We ran r²SCAN+rVV10 on O<sub>2</sub>(ads) on a-HfO<sub>2</sub>, OH site density 6.7 /nm² (molecular adsorption, coverage 0.84 nm⁻²) (remark: one small patch, and a learned potential made the glass) and found that its shortest bond from adsorbate O to surface Hf is 2.95 Å and its largest change in O-O bond length on adsorption is 0.001 Å.